DFT results

crystal; system; theory; remark; ΔG_ads (harmonic approximation, 200 °C, 10 Pa) [eV]; ΔG_ads (harmonic approximation, 300 °C, 10 Pa) [eV]; ΔG_ads (harmonic approximation, 400 °C, 10 Pa) [eV]
AlH(CH₃)₂ adspecies on the Al termination of Ni₂Al₃(101̄1); -; optB88-vdW//rev-vdW-DF2; the same calculation in rev-vdW-DF2 missed its lab check on binding energies; -0.60; -0.34; -0.09
RuAl(110) slab, Al/Ru-terminated, with adsorbed atomic Cl; -; rev-vdW-DF2; this method missed its lab check on binding energies; -2.70; -2.49; -2.29
Al(CH3CH(CH2)CH3)2(dmap) adsorbed on Al/Cu-terminated η2-CuAl(001) (axes b < c < a); dmap: 1-dimethylamino-2-propoxide; r2SCAN+rVV10//rev-vdW-DF2; the same calculation in rev-vdW-DF2 missed its lab check on binding energies; -0.96; -0.64; -0.33
CF₂CCHC(CF₂)OH on the θ-CuAl₂(101) surface terminated by Al and Cu; -; rev-vdW-DF2; this method missed its lab check on binding energies; -0.79; -0.48; -0.17
NiCl₂ adspecies on the Al termination of NiAl(100); -; optB88-vdW//rev-vdW-DF2; the same calculation in rev-vdW-DF2 missed its lab check on binding energies; -4.23; -3.96; -3.70
cyclic surface species cyclo[C(CHCH₃)CHCHCHCH] on the mixed cobalt/silicon-terminated CoSi₂(110) face; -; optB88-vdW//rev-vdW-DF2; the same calculation in rev-vdW-DF2 missed its lab check on binding energies; -0.59; -0.26; 0.06
CH₂CNH adsorbed on the NiSi (010) facet terminated by nickel and silicon (b axis shortest, c axis longest); -; rev-vdW-DF2; this method missed its lab check on binding energies; -1.41; -1.12; -0.84
CHCCHCO adsorbed on Rh(100); -; rev-vdW-DF2; this method missed its lab check on binding energies; -3.06; -2.76; -2.45
CF4 adsorbed on Pt(111); -; r2SCAN+rVV10//rev-vdW-DF2; the same calculation in rev-vdW-DF2 missed its lab check on binding energies; 0.79; 0.99; 1.19
cyclo[CH₂CH₂CH₂CHCH] species on the Al-terminated (110) face of D0₂₃-ZrAl₃; -; rev-vdW-DF2; this method missed its lab check on binding energies; 0.34; 0.61; 0.87
HfI₄ adsorbed on the Hf/N-terminated HfN(100) surface; -; r2SCAN+rVV10//rev-vdW-DF2; the same calculation in rev-vdW-DF2 missed its lab check on binding energies; -4.02; -3.72; -3.43
SiF₂I₂ on Si-terminated ZrSi₂(021) (cell axes c < a < b); -; rev-vdW-DF2; "this method missed its lab check on binding energies; some starts fell apart, so it may be short-lived"; 0.69; 0.94; 1.19